Computed values

CoLiK$_2$H$_6$ (#164) by r2SCAN meta-GGA → effective mass of electrons in the (001) plane 1.3 m_e, m$_e$* along c 0.88 m_e
PdTeSe (#156) by r2SCAN+rVV10 → density of states at the Fermi level 0.43 per eV per atom